{"formula": "Sc2NiZn", "sg": "P4/mmm", "xc": "r2SCAN", "interband contribution to ε2 at 3 eV": 11, "interband contribution to ε2 at 5 eV": 7.2}
{"formula": "Y3Au2Ge4", "sg": "C2/m, No. 12", "xc": "r2SCAN", "interband contribution to ε2 at 3 eV": 14, "interband contribution to ε2 at 5 eV": 9.0}
{"formula": "Nb2Ga3Ge", "sg": "C2/m, No. 12", "xc": "r2SCAN", "interband contribution to ε2 at 3 eV": 21, "interband contribution to ε2 at 5 eV": 12}
{"formula": "LaY2In", "sg": "Imm2, No. 44", "xc": "r2SCAN", "interband contribution to ε2 at 0.5 eV": 73, "interband contribution to ε2 at 0.75 eV": 52, "interband contribution to ε2 at 1 eV": 27, "interband contribution to ε2 at 1.25 eV": 24, "interband contribution to ε2 at 1.5 eV": 23, "interband contribution to ε2 at 2 eV": 22}
{"formula": "SrPd2Ag10", "sg": "Fmmm, No. 69", "xc": "r2SCAN", "interband contribution to ε2 at 3 eV": 5.5, "interband contribution to ε2 at 5 eV": 3.7}
{"formula": "LaNi2Cu4", "sg": "I4/mmm, No. 139", "xc": "r2SCAN", "interband contribution to ε2 at 0.5 eV": 67, "interband contribution to ε2 at 0.75 eV": 67, "interband contribution to ε2 at 1 eV": 48, "interband contribution to ε2 at 1.25 eV": 32, "interband contribution to ε2 at 1.5 eV": 24, "interband contribution to ε2 at 2 eV": 17}
{"formula": "Pt2Ge", "sg": "Pnma, No. 62", "xc": "r2SCAN", "interband contribution to ε2 at 3 eV": 14, "interband contribution to ε2 at 5 eV": 10}
{"formula": "Ta2GaB", "sg": "P63/mmc, No. 194", "xc": "r2SCAN", "interband contribution to ε2 at 3 eV": 16, "interband contribution to ε2 at 5 eV": 11}
{"formula": "La2NiSi", "sg": "Amm2", "xc": "r2SCAN", "interband contribution to ε2 at 3 eV": 13, "interband contribution to ε2 at 5 eV": 6.4}
{"formula": "CaLa4N4", "sg": "I4/m, No. 87", "xc": "r2SCAN", "interband contribution to ε2 at 3 eV": 7.0, "interband contribution to ε2 at 5 eV": 6.0}
{"formula": "YIr2Ga2", "sg": "I4/mmm, No. 139", "xc": "r2SCAN", "interband contribution to ε2 at 3 eV": 11, "interband contribution to ε2 at 5 eV": 8.2}
{"formula": "TiV2B2", "sg": "P4/mbm, No. 127", "xc": "r2SCAN", "interband contribution to ε2 at 0.5 eV": 49, "interband contribution to ε2 at 0.75 eV": 31, "interband contribution to ε2 at 1 eV": 22, "interband contribution to ε2 at 1.25 eV": 20, "interband contribution to ε2 at 1.5 eV": 23, "interband contribution to ε2 at 2 eV": 25}
{"formula": "Mg3Pd3Zn2", "sg": "Immm, No. 71", "xc": "r2SCAN", "interband contribution to ε2 at 0.5 eV": 72, "interband contribution to ε2 at 0.75 eV": 65, "interband contribution to ε2 at 1 eV": 42, "interband contribution to ε2 at 1.25 eV": 29, "interband contribution to ε2 at 1.5 eV": 19, "interband contribution to ε2 at 2 eV": 9.8}
{"formula": "ordered Zr0.5Ti0.5Fe", "sg": "P4/mmm, No. 123", "xc": "r2SCAN", "interband contribution to ε2 at 0.5 eV": 42, "interband contribution to ε2 at 0.75 eV": 22, "interband contribution to ε2 at 1 eV": 21, "interband contribution to ε2 at 1.25 eV": 21, "interband contribution to ε2 at 1.5 eV": 19, "interband contribution to ε2 at 2 eV": 18}
{"formula": "Ag3Te", "sg": "Pm-3m, No. 221", "xc": "r2SCAN", "interband contribution to ε2 at 3 eV": 10, "interband contribution to ε2 at 5 eV": 5.3}
{"formula": "Mg3Rh4Ga", "sg": "R-3m, No. 166", "xc": "r2SCAN", "interband contribution to ε2 at 3 eV": 9.9, "interband contribution to ε2 at 5 eV": 6.8}
{"formula": "MgPdRh2O6", "sg": "Cmmm, No. 65", "xc": "r2SCAN", "interband contribution to ε2 at 3 eV": 7.7, "interband contribution to ε2 at 5 eV": 6.9}
{"formula": "MgHfPt4Zn2", "sg": "P4/mmm, No. 123", "xc": "r2SCAN", "interband contribution to ε2 at 0.5 eV": 47, "interband contribution to ε2 at 0.75 eV": 44, "interband contribution to ε2 at 1 eV": 23, "interband contribution to ε2 at 1.25 eV": 19, "interband contribution to ε2 at 1.5 eV": 19, "interband contribution to ε2 at 2 eV": 15}
{"formula": "Ta2V3Co", "sg": "R-3m", "xc": "r2SCAN", "interband contribution to ε2 at 0.5 eV": 74, "interband contribution to ε2 at 0.75 eV": 48, "interband contribution to ε2 at 1 eV": 35, "interband contribution to ε2 at 1.25 eV": 36, "interband contribution to ε2 at 1.5 eV": 37, "interband contribution to ε2 at 2 eV": 37}
{"formula": "Ni2In-type ytterbium dihydride", "xc": "r2SCAN", "interband contribution to ε2 at 0.5 eV": 6.1, "interband contribution to ε2 at 0.75 eV": 7.6, "interband contribution to ε2 at 1 eV": 13, "interband contribution to ε2 at 1.25 eV": 11, "interband contribution to ε2 at 1.5 eV": 8.3, "interband contribution to ε2 at 2 eV": 9.4}
{"formula": "Sc3RuRh2Si3", "sg": "Amm2, No. 38", "xc": "r2SCAN", "interband contribution to ε2 at 0.5 eV": 9.2, "interband contribution to ε2 at 0.75 eV": 19, "interband contribution to ε2 at 1 eV": 22, "interband contribution to ε2 at 1.25 eV": 24, "interband contribution to ε2 at 1.5 eV": 23, "interband contribution to ε2 at 2 eV": 13}
{"formula": "Au2InGa2", "sg": "P21/m", "xc": "r2SCAN", "interband contribution to ε2 at 0.5 eV": 121, "interband contribution to ε2 at 0.75 eV": 70, "interband contribution to ε2 at 1 eV": 53, "interband contribution to ε2 at 1.25 eV": 42, "interband contribution to ε2 at 1.5 eV": 36, "interband contribution to ε2 at 2 eV": 26}
{"formula": "Sr3Ag4Zn4", "sg": "Immm, No. 71", "xc": "r2SCAN", "interband contribution to ε2 at 0.5 eV": 96, "interband contribution to ε2 at 0.75 eV": 58, "interband contribution to ε2 at 1 eV": 30, "interband contribution to ε2 at 1.25 eV": 20, "interband contribution to ε2 at 1.5 eV": 18, "interband contribution to ε2 at 2 eV": 8.3}
{"formula": "Ba2SrCaAg", "sg": "P4/mmm", "xc": "r2SCAN", "interband contribution to ε2 at 3 eV": 2.9, "interband contribution to ε2 at 5 eV": 1.8}